DFT results

formula; case; functional; remark; non-dissociative adsorption energy (negative if bound) [eV]
amorphous SiO2 with 4.1 OH per nm²; triisobutylaluminium adsorbed, 1.45 nm² cell; optB88-vdW//r2SCAN+rVV10; "not checked against measurements; one patch of a glass that a learned potential made; the slab has a lower form"; -1.67